Zn3Y2Gd (space group P4/mmm, No. 123) by the free ion's multiplets => free f ion's effective moment at 300 K 7.9 μB
PuS (space group R-3m) by the free ion's multiplets => free f ion's effective moment at 300 K 1.4 μB
BiPd2Gd5 (space group I4/mcm, No. 140) by the free ion's multiplets => free f ion's effective moment at 300 K 7.9 μB
Al2U (space group Fd-3m, No. 227) by the free ion's multiplets => free f ion's effective moment at 300 K 3.7 μB